{"formula": "amorphous Al2O3 surface at a coverage of 7.2 OH per nm²", "case": "surface Al atom (bonded to 4 O, and to C of the adsorbate; 1.7 Å below the adsorbate-free surface's top heavy atom) beside intact adsorbed 1,3-dimethylimidazol-2-ylidene, 0.90 nm⁻² coverage", "xc": "r2SCAN on r2SCAN+rVV10 geometries", "remark": "one small patch, and a learned potential made the glass; the surface is metastable, as it has a lower form", "Bader charge of Al (ground state) [e]": 2.50, "Bader charge of Al (with the core hole, counting its charge) [e]": 2.87}